[DFT (r2SCAN)] VN [Fm-3m], in shear on (111) along [11-2], other stresses relaxed (remark: in r2SCAN the structure is unstable, or nearly so, even before it's strained): bond distance r_V–N (bond with the largest elongation, shear strain 0%) = 2.050 Å, bond distance r_V–N (bond with the largest elongation, shear strain 1.4%) = 2.055 Å, bond distance r_V–N (bond with the largest elongation, shear strain 3.5%) = 2.064 Å, bond distance r_V–N (bond with the largest elongation, shear strain 7%) = 2.080 Å, bond distance r_V–N (bond with the largest elongation, shear strain 10.5%) = 2.096 Å, bond distance r_V–N (bond with the largest elongation, shear strain 14%) = 2.112 Å